First-principles data

Task: estimate the r2SCAN+rVV10 result for the reaction [C9H15N2]* + HfCl4 → Cl* + [C9H15N2]HfCl3* at a full inhibitor layer of 1,3-diisopropylimidazol-2-ylidene (bound by IiPr → C9H15N2* + ½ H2; 1.9 per nm²) on bare Ru(0001) (1.57 nm² cell).
Answer: reacting Hf-N distance at the transition state 2.31 Å, reacting Hf-Cl distance at the transition state 3.02 Å and reacting Cl-Ru distance at the transition state 3.17 Å

Q: What does r2SCAN+rVV10 give for the reaction Hf(NMe2)4 → Hf(NMe2)3* + NMe2* (Hf(NMe2)4 = tetrakis(dimethylamido)hafnium) at a full inhibitor layer of pentanenitrile (bound by BuCN → C5H8N* + ½ H2; 2.7 per nm²) on clean W(110) (1.48 nm² of surface per supercell)?
A: The reacting Hf-N distance at the transition state is 3.03 Å and the reacting N-W distance at the transition state is 2.11 Å.

Q: What does r2SCAN+rVV10 give for the reaction [C2H2N3]* + HfCp(NMe2)3 → NMe2* + [C2H2N3]Hf(C5H5)(NMe2)2* (HfCp(NMe2)3 = (cyclopentadienyl)tris(dimethylamido)hafnium) at a full inhibitor layer of 1,2,4-triazole (bound by triazole + OH* → C2H2N3* + H2O; 4.2 per nm²), less one molecule per cell, on amorphous HfO₂ with 6.7 OH per 100 Å² of surface (1.19 nm² of surface per supercell) (remark: an unconfirmed saddle; one patch of a glass that a learned potential made)?
A: The reacting Hf-N distance at the transition state (shortest of 4) is 2.26 Å and the reacting Hf-N distance at the transition state (longest of 4) is 3.84 Å.

Task: estimate the r2SCAN+rVV10 result for the reaction N-H* + HfCl4 → N-HfCl3* + HCl at a full inhibitor layer of pinacolborane (bound by HBpin + H* → BC6H12O2* + H2; 1.7 per nm²), less one molecule per cell, on a-Si₃N₄ surface bearing 4.3 NH₂ groups and 4.3 NH groups per nm² (1.16 nm² of surface per supercell) (remark: one patch of a glass that a learned potential made; the slab has a lower form).
Answer: reacting Hf-N distance at the transition state 2.14 Å, reacting N-H distance at the transition state (shorter of two) 1.49 Å, reacting N-H distance at the transition state (longer of two) 4.01 Å, reacting Hf-Cl distance at the transition state 4.16 Å and reacting H-Cl distance at the transition state 1.44 Å

Task: estimate the r2SCAN+rVV10 result for the reaction Hf(NMe2)4 → Hf(NMe2)3* + NMe2* (Hf(NMe2)4 = tetrakis(dimethylamido)hafnium) at a full inhibitor layer of 1,3-diisopropylimidazol-2-ylidene (bound by IiPr → IiPr*; 1.3 per nm²) on bare Cu(111) (1.48 nm² cell) (remark: an unconfirmed saddle; the inhibitors move aside, over an unknown barrier).
Answer: reacting Hf-N distance at the transition state 4.49 Å, reacting Hf-Cu distance at the transition state 2.95 Å and reacting N-Cu distance at the transition state 1.91 Å